LAK on r²SCAN geometries gives a Ga atom (bonded to 4 O at 1.82 to 1.86 Å) in amorphous InGaZnO4 (defect-free, quenched sample 3) (remark: such values missed their lab check; a learned potential made the glass; the sign means little, as η is near 1) a C_Q (e²qQ/h) of ⁷¹Ga of -13.6 MHz.

r²SCAN+rVV10 gives a loss peak (mostly the symmetric C-H stretch of CH3 bonded to N) in the infrared difference spectrum (after less before, reacting groups only, field normal to the surface, 20 cm-1 line width) of the step O-Hf(C5H5)(NMe2)2* → O-HfH(C5H5)(NMe2)* + MeN=CH2 (earlier: HfCp(NMe2)3 binds at O-H and loses NMe2 as HNMe2) on hydroxylated α-cristobalite SiO2(101) (single silanols, 4.9 OH/nm²) (1.6 nm² cell) (remark: such values missed their lab check in r2SCAN+rVV10; the product may have lower forms) a harmonic frequency of 2946 cm-1.

HSE06 hybrid DFT gives Te_O in monoclinic hafnium dioxide (on the O site with 3 Hf neighbours at a mean 2.08 Å, net spin 1 μB at charge +3 and 0 μB at charge +2, in a metastable form at charge +3) (remark: it has rearranged away from the named sites; one charge is never the lowest (negative U); such values missed their lab check) an emission linewidth at 0 K for electron capture by the +3 charge state of 0.52 eV.

RPBE on r²SCAN geometries gives the γ-line for a rigid shift of 1/3[2-1-10] on the (0001) plane of hexagonal titanium in P63/mmc, hexagonal (remark: not checked against measurements; the true top may lie between two points) a γ_usf, relaxed parallel as well as perpendicular to the slip plane of 387 mJ/m².